With GFN1-xTB (tight binding), we obtain for a sheet of WMoS2Se2 a calculated largest energy gap near the Fermi level of 1.681 eV and a calculated energy separation between the highest filled and lowest empty states of 1.681 eV.